Calculated properties

- gas-phase dissociation Ni(OH)(dmap) → Ni(dmap) + OH, dmap: 1-dimethylamino-2-propoxo: r²SCAN-D4//ωB97X-D3(BJ) (remark: not checked against measurements) 0 K bond dissociation energy 4.34 eV
- gas-phase dissociation CoCp(CO)(SMe2) → CoCp(CO) + Me2S: r²SCAN-D4//ωB97X-D3(BJ) (remark: not checked against measurements; a ground state's spin is unsure) 0 K bond dissociation energy 1.12 eV
- the gas-phase dissociation BMe2(NC4H8) → BMe(NC4H8) + CH3, ligand: pyrrolidino: PBE0-D3(BJ)//ωB97X-D3(BJ) (remark: not checked against measurements) 0 K bond dissociation energy 4.27 eV
- gas-phase dissociation TiCl3(hfac) → TiCl2(hfac) + Cl, hfac: hexafluoroacetylacetonato: PBE0-D3(BJ)//ωB97X-D3(BJ) (remark: not checked against measurements) 0 K bond dissociation energy 2.90 eV
- dissociation of gaseous Mn(CF3)(CO)5 into Mn(CF3)(CO)4 and CO: PBE0-D3(BJ)//ωB97X-D3(BJ) (remark: not checked against measurements) 0 K bond dissociation energy 1.57 eV
- the gas-phase dissociation Cu(nacnac)(SMe2) → Cu(nacnac) + Me2S, nacnac: N,N'-dimethyl-2,4-pentanediiminato: PBE0-D3(BJ)//ωB97X-D3(BJ) (remark: not checked against measurements) 0 K bond dissociation energy 1.02 eV
- gas-phase dissociation TiCpF2 → TiCpF + F: CCSD(T)//ωB97X-D3(BJ) (remark: not checked against measurements) 0 K bond dissociation energy 6.26 eV
- the gas-phase dissociation NbF5(NCMe) → NbF4(NCMe) + F, NCMe: acetonitrile: PBE0-D3(BJ)//ωB97X-D3(BJ) (remark: not checked against measurements) 0 K bond dissociation energy 5.15 eV